First-principles data

LiCaN (space group P4$_{2}$/mmc) by r2SCAN, averaged at 300 K → mean hole mass 1.11 mₑ
Lu2AgBiTe2 (space group P-3m1) by r2SCAN+rVV10 → lowest optical vibration at Γ 43 cm⁻¹, top vibration frequency 152 cm⁻¹
Tl$_{4}$BaV$_{2}$O$_{8}$ (space group I422) by r2SCAN → volume 20 Å³ per atom
ZnAl (space group P6$_{3}$/mmc) by PBEsol → volume 15 Å³ per atom
TmPtGa (space group Pnma) by r2SCAN → density 12.80 g/cm³, energy above competing phases -71 meV/atom, states at Fermi level 0.45 per eV per atom
Pd$_{2}$Ga$_{3}$ (space group P-3m1) by r2SCAN → formation energy -0.5 eV per atom
Cs2KBiF6 (space group Fm-3m, no. 225) by HSE06 → magnetic moment 0.0 μB per atom
CoPtCu$_{2}$Au$_{7}$O$_{2}$ (space group R3m) by r2SCAN+rVV10, from the Fermi surface → mean plasma frequency 5.90 eV